First-principles data

reaction Ru(CH3C(CH)CHC(CH2)CH3)(EtCp)* → Ru(EtCp)* + CH3C(CH)CHC(CH2)CH3* on Ru(10-15); rev-vdW-DF2 (remark: this method puts whole depositions too far uphill); reaction energy (each species adsorbed separately): -0.65 eV
reaction MoF5* + BH2* → MoF4* + BH2F* on Mo(110) precovered with 23.2 B per nm², supercell area of 1.12 nm²; r2SCAN+rVV10//rev-vdW-DF2 (remark: this method puts whole depositions too far uphill; a ligand has nearly left the adsorbed molecule; an adsorbed state may be short-lived; a bond is so stretched that an adsorbate may be little more than its pieces); reaction energy (each species adsorbed separately): -1.28 eV